Calculated properties

DFT-PBEsol predicts that ordered Ta0.5Nb1.5Se1.5S1.5 (Pm) has an isotropic aggregate V_P of 4.768 km s⁻¹, a v_t (polycrystal) of 2.691 km s⁻¹ and a θ_D from elastic constants of 337.3 K.